Calculated properties

| Compound | Space group | System | Method | Remark | Computed E$_g$ [eV] | lab value |
|---|---|---|---|---|---|---|
| Ca$_2$BiGaS$_5$ | Cmc2$_1$, no. 36 | pressure: 6 GPa | r²SCAN | - | 1.86 | - |
| Mg$_4$SiGe$_3$P$_2$As$_6$ | P1, no. 1 | - | LDA | - | 1.03 | - |
| geikielite (MgTiO$_3$) | - | - | HSE06 | - | 5.34 | band gap = 3.7 eV (geikielite) |
| FeCdSn$_5$ | Ama2, no. 40 | - | GGA-PBEsol | - | 0.00 | - |
| Ga$_4$Al$_4$Se$_7$S | P3m1, no. 156 | under biaxial strain of +3% in the (0001) plane | HSE06+D3 | - | 1.31 | - |
| Al$_2$GeS | I$\bar{4}$2d, no. 122 | pressure: 4 GPa | HSE06 | - | 1.67 | - |
| CuGaOSe | P3m1 | at 10 GPa | HSE03 | - | 0.70 | - |
| Pb3Si3N8 | P-6 | - | r2SCAN0 | - | 2.04 | - |
| Ba$_2$Zn$_2$GeSn | P$\bar{6}$m2, no. 187 | - | TASK | - | 0.00 | - |
| Nb$_6$FeAl$_2$ | P$\bar{6}$2m, no. 189 | - | HSE06 | - | 0.00 | - |
| LaAuSeSO$_8$ | P3m1, no. 156 | - | WC | - | 1.58 | - |
| HfZrNbN3 | P3m1 | on the lattice of HfTiNbN3 | r2SCAN-L | - | 0.00 | - |
| SrSc2HfO6 | R-3 | - | DD-RSH-CAM | - | 7.61 | - |
| Nb$_3$WAl$_2$C$_2$ | P3m1, no. 156 | - | HSE06 | - | 0.00 | - |
| Hg$_2$CdSTe$_2$ | I$\bar{4}$m2, no. 119 | constrained to the Hg$_2$ZnSTe$_2$ lattice | GGA-PBEsol | - | 0.00 | - |
| SnAs$_4$Se$_7$ | P$\bar{3}$m1, no. 164 | - | HSE06 | doubtful | 0.40 | - |
| SbS$_2$ | C2/m, no. 12 | under biaxial strain of -1.5% in the (001) plane | r2SCAN+D3(BJ) | - | 1.37 | - |
| Ni$_4$Sn$_3$Sb | C2/c, no. 15 | - | PBEsol+DMFT | - | 0.00 | - |
| ScInAl$_2$N$_4$ | P4/mmm, no. 123 | - | HSE06 | - | 2.60 | - |
| Ta$_2$RuPt | Cmmm, no. 65 | constrained to the V$_2$RuPt lattice | OFR2 | - | 0.00 | - |
| Nb2Pd | Fmmm | - | GGA-PBEsol | - | 0.00 | - |
| Ag2CuIn | P3m1 | - | WC | - | 0.00 | - |
| NbAgCu4 | F-43m | - | HISS | - | 0.00 | - |
| Ba2LaRuO6 | R-3 | -0.8% uniaxial strain along [1-100] | HSE06 | doubtful: the cells may differ in a second way, such as a distortion that only some of them made, so their differences needn't come from the stated change | 2.21 | - |